Calculated properties

- MgZrSb, (001)-oriented film, about 7 Å thick (on the ordered crystal's own axes): WC work function 3.55 eV